Q: What does LAK on r2SCAN geometries give for an In atom (bonded to 6 O; 2.60 Å from the defect) at interstitial H (charge +1; as a hydroxyl; nearest metals Ga at 2.5 Å, In at 2.6 Å, In at 2.8 Å, Zn at 2.8 Å and Ga at 2.8 Å) in InGaZnO4 (amorphous) (remark: such values missed their lab check, which had only other elements; a learned potential made the glass)?
A: The nuclear quadrupole interaction constant C_Q(¹¹⁵In) is 160 MHz.